We ran PBE0-D3(BJ) on r²SCAN+rVV10 geometries on the reaction Al-N + H2O → Al-OH + H-N of one molecule with one Al-N bond in amorphous Al3O3N (at one 1.87 Å bond picked for a low transition state, with the attacked Al bonded to 3 O and 1 N, and the leaving N to 4 Al at angles of 87°, 116° and 129° to the bond) (remark: barely checked against measurements; a learned potential made the glass; other bonds change too; probably about 0.2 eV too low, to judge by coupled cluster on molecules; the search is unsure in glasses with a metal; includes the molecule's move from another atom, where it may react more easily; the attacked bond doesn't fully break) and found that its reaction barrier measured from the molecule's most stable state beside the bond is 0.49 eV.
When the reaction H2 → H* + H* on clean Ru(0001) surface (A = 1.01 nm² per cell) is calculated with RPBE//r²SCAN+rVV10 (remark: r2SCAN+rVV10 missed its lab check on barriers; the adsorbed molecule has a nearly broken bond), the ETS − EIS, with the adsorbed state as initial state (IS) is 0.03 eV.